We ran HSE06 hybrid DFT on Pt2CuIn (P4/mmm) and found that its net spin moment is 0.00 μ_B/atom. When PtNiO3 (#161) is calculated with r2SCAN+U, the net spin moment is 0.00 μ_B/atom. We ran r2SCAN meta-GGA on Cu2LiPS4 (#31) and found that its net spin moment is 0.00 μ_B/atom. We ran DFT (PBEsol) on fcc La (Fm-3m) and found that its net spin moment is 0.00 μ_B/atom. When CdCa4O5 (#12) is calculated with HSEsol, the net spin moment is 0.00 μ_B/atom. When AlBa3O3NH2 (#64) is calculated with r2SCAN+rVV10, the net spin moment is 0.00 μ_B/atom. We ran r2SCAN meta-GGA on La3Nb8O24 (C2/m) and found that its net spin moment is 0.00 μ_B/atom. We ran r2SCAN meta-GGA on LaBa2C10O3 (#25) and found that its net spin moment is 0.00 μ_B/atom. When Zr3Ti3ZnSb (R3) is calculated with r2SCAN+rVV10 (remark: the magnetic order is undecided), the net spin moment is 0.10 μ_B/atom. We ran HSE06 hybrid DFT on Ti3O3N2 (#12) and found that its net spin moment is 0.00 μ_B/atom. When Zr5HfZn3N9 (#8) is calculated with r2SCAN meta-GGA, the net spin moment is 0.00 μ_B/atom. When Rh2Pt4Pd9Cs2Te30 (#147) is calculated with r2SCAN+rVV10, the net spin moment is 0.00 μ_B/atom. When ScYSe3 (#161) is calculated with r2SCAN meta-GGA, the net spin moment is 0.00 μ_B/atom. We ran r2SCAN+rVV10 on Bi2Sr4O (#107) and found that its net spin moment is 0.00 μ_B/atom. When UNa4O5 (#87) is calculated with r2SCAN meta-GGA, the net spin moment is 0.00 μ_B/atom. We ran r2SCAN meta-GGA on CsScF4 (Pmmn) and found that its net spin moment is 0.00 μ_B/atom.